| Formula | Space group | Theory | Result |
|---|---|---|---|
| NaZr3N4 | No. 221 | DFT (r2SCAN) | computed energy band gap 0.00 eV |
| Cs7GaP8O24 | P1 | r2SCAN+rVV10 | formation energy from the elements -2.41 eV atom⁻¹ |